Simulation summary

optB88-vdW//rev-vdW-DF2 gives CH2CH(CH)O_ads on iridium (100) (remark: the same calculation in rev-vdW-DF2 missed its lab check) a formation energy (against CH4(g), H2O(g) and H2(g)) of 2.37 eV.

DD-r²SCAN gives substitutional Tc on the Cd site in cadmium(II) telluride (net spin 4 μB at charge +1 and 5 μB at charge 0) (remark: the spin is unsure; such values missed their lab check) an effective phonon energy (charge +1, along the +1/0 configuration coordinate) of 7 meV, a relaxation energy (charge 0, from the geometry of charge +1) of 0.31 eV, a Huang Rhys factor (charge 0, from the geometry of charge +1) of 37, an effective phonon energy (charge 0, along the +1/0 configuration coordinate) of 8 meV and an emission width at 0 K (electron capture at charge +1) of 0.13 eV.

r²SCAN ΔSCF on r²SCAN+rVV10 geometries predicts that an F atom (bonded to Si of the surface; one of 2 alike) of reacted SF6 (split into F3S (on Ge), F (on Ge) and 2 × F (on Si)) on (100)-oriented Si0.5Ge0.5 with a bare surface (tilted dimers, p(2×2) superstructure) (coverage 0.82 per nm²) (remark: not checked against measurements; one random arrangement of the alloy; other products may be lower) has a core-level F 1s binding-energy shift (relative to F bonded to S in gaseous SF6) of -4.56 eV, an initial-state part of the F 1s shift (relative to F bonded to S in gaseous SF6) of -1.99 eV and a final-state (screening) part of the F 1s shift (relative to F bonded to S in gaseous SF6) of -2.57 eV.

HSE06 band edges on the r²SCAN+rVV10 line-up predicts that a short-circuited TiN(111)/Hf0.5Zr0.5O2(001)/TiN(111) capacitor with a polar Pca2_1 film and Ti-terminated electrodes (8 cation planes thick, ordered alloy, rock-salt TiN strained to fit the film, abrupt single-domain model, polarization counted from cubic fluorite, with Nb in place of the metal of the electrode's first plane at its top interface, polarized away from the top interface) (remark: this method missed its lab check; the film became distorted at an interface) has an electron barrier (interface that the polarization points away from) of 1.43 eV, an electron barrier (interface that the polarization points toward) of 0.82 eV, a hole barrier (interface that the polarization points away from) of 4.30 eV and a hole barrier (interface that the polarization points toward) of 4.91 eV.

DFT (r2SCAN) gives Cr on Ga's site in alpha-Ga2O3 (R-3c) (neutral, 3 unpaired electrons) an on-site force constant of Cr (softest direction) of 23.0 eV/Å², an on-site force constant of Cr (intermediate direction) of 24.9 eV/Å² and an on-site force constant of Cr (stiffest direction) of 24.9 eV/Å².

r²SCAN with semicore states gives an In atom (bonded to 5 O at 2.08 to 2.20 Å) in amorphous ternary oxide containing indium and zinc in a mole ratio of 1 to 1 (defect-free, quenched sample 7) (remark: such values missed their lab check, which had only other elements; a learned potential made the glass) a quadrupole coupling C_Q of ¹¹⁵In of 318 MHz.

r²SCAN+rVV10 predicts that the initially clean α-Al2O3(1-102) surface after adsorption of 6.6 HBr molecules per nm² (1.22 nm² cell) (remark: a rebuilt layer, which a real surface needn't reach; from a provisional projection) has a mean Br-Al ICOHP (added Br bonded to 1 Al) of -5.84 eV and a mean Br-Al bond order ICOBI (added Br bonded to 1 Al) of 0.74.

BEEF-vdW on rev-vdW-DF2 geometries predicts that an ordered monolayer of the aminosilane C8H21NSi (O-H* + R-SiMe2(NMe2) → O-SiMe2R* + HNMe2, R = butyl) on 4H-SiC(0001):OH, with a 1:1 ratio of OH to top-layer Si atoms (2.44 molecules per nm², 1 per cell) (remark: not checked against measurements; on the hexagonally stacked one of this polytype's two terraces) has a reaction energy per molecule (from the uncoated surface and the gas, negative if favourable) of -0.08 eV.

HSE06 on r²SCAN+rVV10 geometries gives ZnO with 8.33% cation-site Ca doping in the layered-hexagonal (h-BN-type) phase, layers held planar (clamped to the wurtzite phase's (0001) plane at +1% biaxial strain, one quasi-random Zn44Ca4O48 cell) (remark: not checked against measurements) an energy relative to the wurtzite film of 206.4 meV per formula unit.

harmonic transition-state theory on r²SCAN+rVV10//rev-vdW-DF2 predicts that the formation of SiH* and hfac* from SiHOC(CF3)(CHC(CF3)(O))* on the (100) facet of Rh (hfac: hexafluoroacetylacetonate) (remark: the same calculation in rev-vdW-DF2 missed its lab check on barriers) has a log10 of the forward rate constant in s⁻¹ (200 °C) of 8.2, a log10 of the forward rate constant in s⁻¹ (300 °C) of 9.0, a log10 of the forward rate constant in s⁻¹ (400 °C) of 9.6 and a log10 of the backward rate constant in s⁻¹ (300 °C, per site at unit coverages) of 4.6.

r²SCAN+rVV10 gives F-substituted TiO2-terminated tetragonal SrTiO3(001), initially bare, with 9.9 O per nm² each swapped for 2 F (1.21 nm² cell) (remark: a rebuilt layer, which a real surface needn't reach; the slab may be too thin) a highest occupied level of the slab's upper half (relative to vacuum) of -7.54 eV and a lowest unoccupied level of the slab's upper half (relative to vacuum) of -4.66 eV.

HSE06 ΔSCF on r²SCAN+rVV10 geometries gives an N atom (bonded to 2 C and Hf) of intact adsorbed HfCp(NMe2)3 on bare (-111) surface of monoclinic ZrO2 (coverage 0.75 per nm²) (remark: not checked against measurements) a core-level N 1s binding-energy shift (relative to N bonded to 2 C and Hf in gaseous HfCp(NMe2)3, a mean over 3 such atoms) of -0.38 eV.

PW6B95-D3(BJ)//ωB97X-D3(BJ) predicts that the gas-phase protolysis Sc(acac)3 + HI → Sc(acac)2I + Hacac (Hacac: acetylacetone (enol), acac: acetylacetonate) (remark: the same calculation in ωB97M-V missed its lab check on activation energies) has a transition-state enthalpy at 298 K (relative to the separated reactants, singlet path, step 2 of 2) of -2.4 kJ/mol.

PBEsol on r²SCAN geometries gives Sn migration by the vacancy mechanism in Nb4N3 (I4/mmm) (on Nb's site, paired with a vacancy of Nb, rich limits set by the pure elements or spontaneous vacancies, ignoring other compounds) (remark: the same calculation in r2SCAN missed its lab check; diffusion in real samples may be far faster) an activation energy of diffusion with equilibrium vacancies (Nb-rich) of 5.16 eV and an activation energy of diffusion with equilibrium vacancies (N-rich) of 3.12 eV.

hybrid DFT (HSE06) predicts that an N vacancy near the interface of SiO2 on Si3N4 (model 2) (2.2 Å into the amorphous Si3N4 from interface 2, at a site bonded to 3 Si) (remark: one site in one model; a metastable level; not converged with the cell's size; this method missed its lab check; includes rebonding) has a vertical level above valence band of amorphous Si3N4 (charge +2 to +3) of -0.75 eV, a relaxation energy after the vertical transition (charge +2 to +3) of 3.21 eV and a mass-weighted displacement ΔQ between the charge states (+3/+2) of 7.7 amu^½ Å.

DFT (r2SCAN) gives a Si dangling bond back-bonded to three C atoms near the interface of SiO2 on the polar (0001) and (000-1) faces of 4H-SiC (0.8 Å into the 4H-SiC from interface 1, the Si face, (0001), of 4H-SiC against SiO2, total charge 0, reaction: Si-F + H2O → Si-OH + HF) (remark: one path at one site in one model; not checked against measurements) a forward barrier of 2.65 eV, a reverse barrier of 2.22 eV and a reaction energy (final less initial state) of 0.43 eV.